Simulation summary

Compound & Space group & Method & Linear dichroism at the O 1s absorption edge [Mb] & BSE core-exciton binding energy of the first O K-edge peak [eV] \\
\hline
F₈OS & P2₁ & BSE on r²SCAN & 14.57 & 9.3 \\